Within r2SCAN+rVV10, NiHfTe (Cmcm) is found to have a Ni 3d PDOS at E_F (states/eV/Ni atom) of 0.32, a Hf 5d PDOS at E_F (states/eV/Hf atom) of 0.71, a Te 5s PDOS at E_F (states/eV/Te atom) of 0.012 and a Te 5p PDOS at E_F (states/eV/Te atom) of 0.34.